[r²SCAN+rVV10] amorphous SiO2 with 4.1 OH per nm², band of the bend of CH bonded to two C and Hf (mixed with the C-C stretch of CH bonded to two C and Hf; the 3rd highest in wavenumber of 6 such; 2 modes per cell) at the reacting site before the step O-H* + (O)2Hf(C5H5)(NMe2)* → (O)3Hf(C5H5)* + HNMe2 (earlier: HfCp(NMe2)3 binds at O-H and loses NMe2 as HNMe2, then the grafted group loses NMe2 as HNMe2 to another O-H), 1.5 nm² cell (remark: one small patch, and a learned potential made the glass): contribution of the assigned motion to the band = 78 %
[r²SCAN+rVV10] clean (111) surface of gold, band of the rock of CH3 bonded to N (mixed with the antisymmetric N-C stretch of CH3 bonded to N; the 4th highest in wavenumber of 4 such; one mode per cell) at the reacting site after the step SiMe3(NMe2) → SiMe3* + NMe2*, lateral cell size 1.2 nm² (remark: the real surface's full reconstruction is left out; the product may have lower forms): contribution of the assigned motion to the band = 52 %
[r²SCAN+rVV10] clean (110) surface of molybdenum, band of the up-and-down vibration of H bonded to three Mo (mixed with the in-plane vibration of H bonded to three Mo; one mode per cell) at the reacting site after the step SiH4 → SiH3* + H*, lateral cell size 1.1 nm² (remark: the product may have lower forms): contribution of the assigned motion to the band = 63 %
[r²SCAN+rVV10] otherwise H-saturated Si(110) surface, band of the symmetric Ge-Cl stretch of Cl bonded to Ge (mixed with the Ge-Si stretch of Si bonded to Ge and three Si; motion of the slab's own bonds; one mode per cell) at the reacting site after the step GeCl4(g) → GeCl3* + Cl* (at two bonded surface atoms (bare Si and bare Si)), lateral cell size 1.3 nm² (remark: the product may have lower forms; less sure, as it couples to atoms that were held): contribution of the assigned motion to the band = 59 %